compound	case	theory	remark	result
InGaZnO4 in the amorphous state	In atom (neighbours O at 2.09, 2.11, 2.12, 2.25 and 2.28 Å; nearest metal Zn at 3.06 Å; 4.1 Å from the defect) at an O vacancy holding one H (charge 0; as H on metal; the missing O was bonded to 1 In, 1 Ga and 2 Zn; nearest metals Ga at 2.0 Å, Zn at 2.2 Å, In at 2.3 Å, Zn at 2.4 Å and In at 3.5 Å)	HSE06 on r²SCAN geometries	a learned potential made the glass; it may ionize in a larger cell; this form is never the stable one in HSE06	N_s↑ − N_s↓ in the atom's PAW sphere 0.007 electrons; p component of the local spin magnetization in the PAW sphere 0.003 electrons; on-site d spin population (PAW sphere) 0.001 electrons
amorphous In-Ga-Zn oxide (In:Ga:Zn = 1:3:6)	In atom (neighbours O at 2.04, 2.08, 2.17, 2.20 and 2.25 Å; nearest metal Ga at 3.11 Å; 2.75 Å from the defect) at an O vacancy holding one H (charge 0; as H on metal; the missing O was bonded to 1 In, 2 Ga and 1 Zn; nearest metals Zn at 1.7 Å, Ga at 1.9 Å, Ga at 2.3 Å, In at 2.7 Å and Ga at 3.2 Å)	LAK on r²SCAN geometries	a learned potential made the glass; it may ionize in a larger cell; this form is never the stable one in HSE06	N_s↑ − N_s↓ in the atom's PAW sphere 0.006 electrons; p component of the local spin magnetization in the PAW sphere 0.000 electrons; on-site d spin population (PAW sphere) 0.000 electrons
amorphous In-Ga-Zn-O (In:Ga:Zn = 1:1:2)	H atom (neighbours Ga at 1.55 Å (which has 3 O), Zn at 2.01 Å (4 O); nearest O at 2.41 and 2.74 Å) at an O vacancy holding one H (charge 0; as H on metal; the missing O was bonded to 2 Ga and 1 Zn; nearest metals Ga at 1.5 Å, Zn at 2.0 Å, In at 3.0 Å, Zn at 3.2 Å and Zn at 3.3 Å)	LAK on r²SCAN geometries	a learned potential made the glass; this form is never the stable one in HSE06	N_s↑ − N_s↓ in the atom's PAW sphere 0.004 electrons
amorphous In-Zn oxide (In:Zn = 5:1)	In atom (neighbours O at 2.02, 2.05, 2.10 and 2.13 Å; H at 2.25 Å; nearest metal Zn at 2.97 Å; 2.25 Å from the defect) at an O vacancy with one H 2.5 Å away (charge 0; as H on metal; the missing O was bonded to 3 In and 1 Zn; the metals nearest to the vacant site are In at 2.0 Å, In at 2.4 Å, In at 2.5 Å, In at 2.5 Å and Zn at 3.7 Å)	r2SCAN meta-GGA	a learned potential made the glass; it may ionize in a larger cell; this form is never the stable one in HSE06	N_s↑ − N_s↓ in the atom's PAW sphere 0.002 electrons; p component of the local spin magnetization in the PAW sphere 0.002 electrons; on-site d spin population (PAW sphere) 0.003 electrons
amorphous Ga-Zn mixed oxide with a molar Ga-to-Zn ratio of 2:1	Ga atom (neighbours O at 1.84, 1.89 and 2.14 Å; H at 1.80 Å; nearest metal Zn at 2.70 Å; 1.8 Å from the defect) with the most spin in its sphere at an O vacancy holding one H (charge 0; as H on metal; the missing O was bonded to 2 Ga and 1 Zn; nearest metals Ga at 1.8 Å, Zn at 2.0 Å, Ga at 2.4 Å, Ga at 2.6 Å and Zn at 3.2 Å)	r2SCAN meta-GGA	a learned potential made the glass; it may ionize in a larger cell; this form is never the stable one in HSE06	N_s↑ − N_s↓ in the atom's PAW sphere 0.119 electrons; p component of the local spin magnetization in the PAW sphere 0.095 electrons; on-site d spin population (PAW sphere) 0.006 electrons
amorphous In-Ga-Zn-O (In:Ga:Zn = 5:1:6)	O atom (neighbours Zn at 2.03 Å (which has 4 O), In at 2.14 Å (3 O), In at 2.17 Å (5 O), In at 2.21 Å (6 O); 3.26 Å from the defect) at an O vacancy with one H 2.7 Å away (charge 0; as H on metal; the missing O was bonded to 2 In and 2 Zn; the metals nearest to the vacant site are In at 2.0 Å, Zn at 2.0 Å, In at 2.2 Å, Zn at 2.7 Å and Ga at 3.6 Å)	LAK on r²SCAN geometries	a learned potential made the glass; this form is never the stable one in HSE06	N_s↑ − N_s↓ in the atom's PAW sphere 0.005 electrons; p component of the local spin magnetization in the PAW sphere 0.047 electrons
amorphous In-Ga oxide (In:Ga = 1:5)	H atom (neighbours Ga at 1.63 Å (which has 3 O), In at 2.36 Å (5 O); nearest O at 2.60 and 2.65 Å) at an O vacancy holding one H (charge 0; as H on metal; the missing O was bonded to 1 In and 2 Ga; nearest metals Ga at 1.8 Å, Ga at 2.2 Å, In at 2.2 Å, Ga at 2.9 Å and Ga at 3.3 Å)	HSE06 on r²SCAN geometries	a learned potential made the glass; it may ionize in a larger cell; this form is never the stable one in HSE06	N_s↑ − N_s↓ in the atom's PAW sphere 0.001 electrons
amorphous In-Ga mixed oxide with a molar In-to-Ga ratio of 2:1	In atom (neighbours O at 2.07, 2.12, 2.15, 2.24 and 2.36 Å; nearest metal Ga at 2.97 Å; 2.45 Å from the defect) at an O vacancy holding one H (charge 0; as H on metal; the missing O was bonded to 2 In and 2 Ga; nearest metals In at 1.8 Å, Ga at 2.1 Å, In at 2.5 Å, Ga at 2.9 Å and In at 3.0 Å)	r2SCAN meta-GGA	a learned potential made the glass; it may ionize in a larger cell; this form is never the stable one in HSE06	N_s↑ − N_s↓ in the atom's PAW sphere 0.037 electrons; p component of the local spin magnetization in the PAW sphere 0.043 electrons; on-site d spin population (PAW sphere) 0.013 electrons
amorphous Ga-Zn mixed oxide with a molar Ga-to-Zn ratio of 5:1	O atom (neighbours Ga at 1.84 Å (which has 3 O), Ga at 1.86 Å (4 O), Zn at 2.04 Å (5 O); 3.13 Å from the defect) at an O vacancy holding one H (charge 0; as H on metal; the missing O was bonded to 3 Ga; nearest metals Ga at 1.5 Å, Ga at 2.9 Å, Ga at 3.1 Å, Ga at 3.2 Å and Ga at 3.3 Å)	r2SCAN meta-GGA	a learned potential made the glass; this form is never the stable one in HSE06	N_s↑ − N_s↓ in the atom's PAW sphere 0.006 electrons; p component of the local spin magnetization in the PAW sphere 0.068 electrons
amorphous In-Ga-Zn-O (In:Ga:Zn = 2:1:1)	O atom (neighbours Zn at 1.94 Å (which has 4 O), In at 2.05 Å (4 O), In at 2.12 Å (5 O); 2.82 Å from the defect) at an O vacancy with one H 3.2 Å away (charge 0; as H on metal; the missing O was bonded to 2 Ga and 1 Zn; the metals nearest to the vacant site are Ga at 1.8 Å, In at 1.9 Å, Zn at 1.9 Å, Ga at 3.2 Å and Ga at 3.3 Å)	LAK on r²SCAN geometries	a learned potential made the glass; this form is never the stable one in HSE06	N_s↑ − N_s↓ in the atom's PAW sphere 0.008 electrons; p component of the local spin magnetization in the PAW sphere 0.087 electrons
amorphous In-Ga-Zn-O (In:Ga:Zn = 1:3:2)	Ga atom (neighbours O at 1.78, 1.80, 1.88 and 2.01 Å; nearest metal Ga at 2.80 Å; 2.1 Å from the defect) at an O vacancy (charge +1; the missing O was bonded to 3 Ga; nearest metals Ga at 2.1 Å, Ga at 2.5 Å, Ga at 2.6 Å, Zn at 2.7 Å and Ga at 3.5 Å)	LAK on r²SCAN geometries	a learned potential made the glass; this form is never the stable one in HSE06	N_s↑ − N_s↓ in the atom's PAW sphere 0.005 electrons; p component of the local spin magnetization in the PAW sphere 0.006 electrons; on-site d spin population (PAW sphere) 0.001 electrons
amorphous In-Zn oxide (In:Zn = 2:1)	In atom (neighbours O at 2.08, 2.12, 2.13, 2.19 and 2.28 Å; nearest metal In at 3.29 Å; 4.27 Å from the defect) at an O vacancy with one H 2.6 Å away (charge 0; as H on metal; the missing O was bonded to 3 In and 1 Zn; the metals nearest to the vacant site are In at 1.8 Å, Zn at 1.9 Å, In at 2.2 Å, In at 2.7 Å and In at 3.4 Å)	HSE06 on r²SCAN geometries	a learned potential made the glass; the structure isn't a minimum in HSE06; it may ionize in a larger cell; this form is never the stable one in HSE06	N_s↑ − N_s↓ in the atom's PAW sphere 0.003 electrons; p component of the local spin magnetization in the PAW sphere 0.001 electrons; on-site d spin population (PAW sphere) 0.000 electrons
amorphous Ga-Zn mixed oxide with a molar Ga-to-Zn ratio of 1:1	O atom (neighbours Ga at 1.85 Å (which has 4 O), Ga at 1.86 Å (3 O), Zn at 1.91 Å (4 O); 2.82 Å from the defect) at an O vacancy holding one H (charge 0; as H on metal; the missing O was bonded to 1 Ga and 2 Zn; nearest metals Ga at 1.7 Å, Zn at 2.0 Å, Zn at 2.1 Å, Ga at 2.9 Å and Zn at 3.3 Å)	r2SCAN meta-GGA	a learned potential made the glass; it may ionize in a larger cell; this form is never the stable one in HSE06	N_s↑ − N_s↓ in the atom's PAW sphere 0.010 electrons; p component of the local spin magnetization in the PAW sphere 0.027 electrons
Ga2O3 in the amorphous state	O atom (neighbours Ga at 1.85 Å (which has 4 O), Ga at 1.88 Å (4 O), Ga at 1.88 Å (2 O); 2.6 Å from the defect) at an O vacancy holding one H (charge 0; as H on metal; the missing O was bonded to 3 Ga; nearest metals Ga at 1.9 Å, Ga at 2.2 Å, Ga at 2.3 Å, Ga at 3.0 Å and Ga at 3.5 Å)	HSE06 on r²SCAN geometries	a learned potential made the glass; this form is never the stable one in HSE06	N_s↑ − N_s↓ in the atom's PAW sphere 0.009 electrons; p component of the local spin magnetization in the PAW sphere 0.044 electrons
amorphous Ga-Zn oxide (Ga:Zn = 1:2)	Zn atom (neighbours O at 1.94, 1.96, 2.05 and 2.14 Å; nearest metal Ga at 2.89 Å; 5.11 Å from the defect) at an O vacancy with one H 2.9 Å away (charge 0; as H on metal; the missing O was bonded to 1 Ga and 3 Zn; the metals nearest to the vacant site are Zn at 1.7 Å, Zn at 1.9 Å, Ga at 3.4 Å, Zn at 3.4 Å and Ga at 3.6 Å)	r2SCAN meta-GGA	a learned potential made the glass; this form is never the stable one in HSE06	N_s↑ − N_s↓ in the atom's PAW sphere 0.002 electrons; p component of the local spin magnetization in the PAW sphere 0.001 electrons; on-site d spin population (PAW sphere) 0.000 electrons
amorphous In-Ga-Zn-O (In:Ga:Zn = 4:1:1)	In atom (neighbours O at 2.03, 2.09, 2.10, 2.17 and 2.22 Å; nearest metal In at 3.14 Å; 2.25 Å from the defect) at an O vacancy with one H 2.9 Å away (charge 0; as H on metal; the missing O was bonded to 3 In and 1 Zn; the metals nearest to the vacant site are In at 2.1 Å, In at 2.2 Å, Zn at 2.3 Å, In at 2.3 Å and In at 3.6 Å)	HSE06 on r²SCAN geometries	a learned potential made the glass; it may ionize in a larger cell; this form is never the stable one in HSE06	N_s↑ − N_s↓ in the atom's PAW sphere 0.011 electrons; p component of the local spin magnetization in the PAW sphere 0.009 electrons; on-site d spin population (PAW sphere) 0.004 electrons
amorphous In-Ga-Zn oxide (In:Ga:Zn = 3:1:1)	In atom (neighbours O at 2.09, 2.09, 2.10, 2.16 and 2.21 Å; nearest metal Zn at 3.09 Å; 4.26 Å from the defect) at an O vacancy with one H 3.0 Å away (charge 0; as H on metal; the missing O was bonded to 2 In, 1 Ga and 1 Zn; the metals nearest to the vacant site are In at 2.0 Å, In at 2.1 Å, In at 2.5 Å, Zn at 2.6 Å and Ga at 3.2 Å)	r2SCAN meta-GGA	a learned potential made the glass; this form is never the stable one in HSE06	N_s↑ − N_s↓ in the atom's PAW sphere 0.001 electrons; p component of the local spin magnetization in the PAW sphere 0.001 electrons; on-site d spin population (PAW sphere) 0.001 electrons
amorphous In-Ga mixed oxide with a molar In-to-Ga ratio of 3:1	Ga atom (neighbours O at 1.87, 1.87 and 1.93 Å; H at 1.54 Å; nearest metal In at 2.93 Å; 1.54 Å from the defect) at an O vacancy holding one H (charge 0; as H on metal; the missing O was bonded to 2 In and 1 Ga; nearest metals In at 2.0 Å, Ga at 2.2 Å, Ga at 2.9 Å, In at 3.3 Å and In at 3.6 Å)	HSE06 on r²SCAN geometries	a learned potential made the glass; it may ionize in a larger cell; this form is never the stable one in HSE06	N_s↑ − N_s↓ in the atom's PAW sphere 0.007 electrons; p component of the local spin magnetization in the PAW sphere 0.009 electrons; on-site d spin population (PAW sphere) 0.001 electrons
amorphous In-Ga-Zn oxide (In:Ga:Zn = 1:4:1)	O atom (neighbours Ga at 1.78 Å (which has 3 O), Ga at 1.85 Å (4 O); H at 2.20 Å; 2.04 Å from the defect) at an O vacancy with one H 3.7 Å away (charge 0; as H on metal; the missing O was bonded to 3 Ga; the metals nearest to the vacant site are Ga at 1.5 Å, Zn at 2.1 Å, Ga at 2.6 Å, Ga at 3.1 Å and In at 4.0 Å)	LAK on r²SCAN geometries	a learned potential made the glass; this form is never the stable one in HSE06	N_s↑ − N_s↓ in the atom's PAW sphere 0.004 electrons; p component of the local spin magnetization in the PAW sphere 0.092 electrons
amorphous In-Ga mixed oxide with a molar In-to-Ga ratio of 1:2	In atom (neighbours O at 2.08, 2.12, 2.19, 2.21, 2.21 and 2.45 Å; nearest metal Ga at 3.28 Å; 5.79 Å from the defect) at an O vacancy holding one H (charge 0; as H on metal; the missing O was bonded to 1 In and 2 Ga; nearest metals Ga at 1.7 Å, Ga at 1.9 Å, Ga at 3.0 Å, Ga at 3.2 Å and In at 3.3 Å)	LAK on r²SCAN geometries	a learned potential made the glass; it may ionize in a larger cell; this form is never the stable one in HSE06	N_s↑ − N_s↓ in the atom's PAW sphere 0.004 electrons; p component of the local spin magnetization in the PAW sphere 0.001 electrons; on-site d spin population (PAW sphere) 0.001 electrons
amorphous In-Ga-Zn-O (In:Ga:Zn = 2:3:1)	In atom (neighbours O at 2.09, 2.16 and 2.17 Å; nearest metal Zn at 3.15 Å; 2.15 Å from the defect) with the most spin in its sphere at an O vacancy with one H 3.0 Å away (charge 0; as H on metal; the missing O was bonded to 2 Ga and 1 Zn; the metals nearest to the vacant site are Zn at 2.1 Å, In at 2.1 Å, In at 2.5 Å, Ga at 3.2 Å and Ga at 3.6 Å)	HSE06 on r²SCAN geometries	a learned potential made the glass; this form is never the stable one in HSE06	N_s↑ − N_s↓ in the atom's PAW sphere 0.214 electrons; p component of the local spin magnetization in the PAW sphere 0.083 electrons; on-site d spin population (PAW sphere) -0.001 electrons
amorphous In-Ga-Zn-O (In:Ga:Zn = 1:2:1)	O atom (neighbours In at 2.11 Å (which has 5 O), Zn at 2.13 Å (5 O), In at 2.16 Å (5 O), In at 2.23 Å (6 O); 3.18 Å from the defect) at an O vacancy holding one H (charge 0; as H on metal; the missing O was bonded to 1 In, 2 Ga and 1 Zn; nearest metals Ga at 1.8 Å, In at 1.9 Å, Zn at 2.6 Å, Ga at 2.6 Å and In at 3.6 Å)	LAK on r²SCAN geometries	a learned potential made the glass; this form is never the stable one in HSE06	N_s↑ − N_s↓ in the atom's PAW sphere 0.003 electrons; p component of the local spin magnetization in the PAW sphere 0.053 electrons
amorphous In-Ga-Zn-O (In:Ga:Zn = 1:1:4)	O atom (neighbours Zn at 1.88 Å (which has 4 O), In at 2.06 Å (3 O), In at 2.14 Å (5 O); 2.91 Å from the defect) at an O vacancy with one H 3.6 Å away (charge 0; as H on metal; the missing O was bonded to 2 In and 2 Zn; the metals nearest to the vacant site are In at 1.9 Å, In at 2.2 Å, Zn at 2.3 Å, Zn at 2.5 Å and In at 3.5 Å)	LAK on r²SCAN geometries	a learned potential made the glass; it may ionize in a larger cell; this form is never the stable one in HSE06	N_s↑ − N_s↓ in the atom's PAW sphere 0.007 electrons; p component of the local spin magnetization in the PAW sphere 0.065 electrons
amorphous Ga-Zn oxide (Ga:Zn = 1:5)	O atom (neighbours Ga at 1.91 Å (which has 3 O), Zn at 1.92 Å (3 O), Zn at 2.04 Å (4 O), Zn at 2.33 Å (5 O); 3.12 Å from the defect) at an O vacancy holding one H (charge 0; as H on metal; the missing O was bonded to 1 Ga and 2 Zn; nearest metals Ga at 1.8 Å, Zn at 1.9 Å, Zn at 1.9 Å, Zn at 3.2 Å and Zn at 3.3 Å)	LAK on r²SCAN geometries	a learned potential made the glass; it may ionize in a larger cell; this form is never the stable one in HSE06	N_s↑ − N_s↓ in the atom's PAW sphere 0.010 electrons; p component of the local spin magnetization in the PAW sphere 0.063 electrons
amorphous In-Ga-Zn-O (In:Ga:Zn = 2:1:2)	O atom (neighbours Ga at 1.94 Å (which has 4 O), Zn at 2.05 Å (4 O), In at 2.11 Å (6 O); 2.52 Å from the defect) at an O vacancy holding one H (charge 0; as H on metal; the missing O was bonded to 2 In and 1 Ga; nearest metals Ga at 1.6 Å, In at 1.7 Å, Ga at 3.3 Å, In at 3.4 Å and Zn at 3.5 Å)	r2SCAN meta-GGA	a learned potential made the glass; it may ionize in a larger cell; this form is never the stable one in HSE06	N_s↑ − N_s↓ in the atom's PAW sphere 0.005 electrons; p component of the local spin magnetization in the PAW sphere 0.057 electrons
amorphous In-Ga-Zn oxide (In:Ga:Zn = 3:2:1)	In atom (neighbours O at 2.07, 2.12, 2.17 and 2.22 Å; H at 1.94 Å; nearest metal In at 3.25 Å; 1.94 Å from the defect) at an O vacancy holding one H (charge 0; as H on metal; the missing O was bonded to 2 In, 1 Ga and 1 Zn; nearest metals Zn at 1.9 Å, Ga at 2.0 Å, In at 2.5 Å, In at 3.0 Å and In at 3.6 Å)	r2SCAN meta-GGA	a learned potential made the glass; it may ionize in a larger cell; this form is never the stable one in HSE06	N_s↑ − N_s↓ in the atom's PAW sphere 0.016 electrons; p component of the local spin magnetization in the PAW sphere 0.015 electrons; on-site d spin population (PAW sphere) 0.004 electrons
amorphous In-Ga-Zn oxide (In:Ga:Zn = 4:2:3)	Zn atom (neighbours O at 1.92, 2.01 and 2.14 Å; nearest metal Zn at 2.68 Å; 3.04 Å from the defect) with the most spin in its sphere at an O vacancy holding one H (charge 0; as H on metal; the missing O was bonded to 3 In; nearest metals In at 2.0 Å, In at 2.0 Å, In at 2.3 Å, Zn at 2.8 Å and Zn at 3.0 Å)	r2SCAN meta-GGA	a learned potential made the glass; it may ionize in a larger cell; this form is never the stable one in HSE06	N_s↑ − N_s↓ in the atom's PAW sphere 0.115 electrons; p component of the local spin magnetization in the PAW sphere 0.066 electrons; on-site d spin population (PAW sphere) -0.007 electrons
In2O3 in the amorphous state	In atom (neighbours O at 2.05, 2.08, 2.12 and 2.33 Å; nearest metal In at 3.26 Å; 2.1 Å from the defect) with the most spin in its sphere at an O vacancy with one H 3.3 Å away (charge 0; as H on metal; the missing O was bonded to 3 In; the metals nearest to the vacant site are In at 1.6 Å, In at 2.1 Å, In at 2.4 Å, In at 3.1 Å and In at 3.8 Å)	LAK on r²SCAN geometries	a learned potential made the glass; this form is never the stable one in HSE06	N_s↑ − N_s↓ in the atom's PAW sphere 0.056 electrons; p component of the local spin magnetization in the PAW sphere 0.064 electrons; on-site d spin population (PAW sphere) 0.007 electrons